With r2SCAN+rVV10 with HSE06 band edges, we obtain for Ge2As2Te5(0001) grown on LaOCl(001) a hole barrier from Ge2As2Te5 into LaOCl of 3.38 eV and an electron barrier from LaOCl into Ge2As2Te5 of -1.77 eV. Calculations on InNbO4(010) grown on ZnO(10-10) with r2SCAN+rVV10 with HSE06 band edges yield a hole barrier from InNbO4 into ZnO of -1.02 eV and an electron barrier from ZnO into InNbO4 of 1.32 eV. With r2SCAN+rVV10 with HSE06 band edges, we obtain for SiC(111)B [F-43m] grown on rhombohedral MoS2(0001) a hole barrier from SiC into MoS2 of -0.251 eV and an electron barrier from MoS2 into SiC of 0.562 eV. Calculations on ZnF2(100) grown on perovskite CaSnO3(001) with r2SCAN+rVV10 with HSE06 band edges yield a hole barrier from ZnF2 into CaSnO3 of -1.18 eV and an electron barrier from CaSnO3 into ZnF2 of 0.762 eV.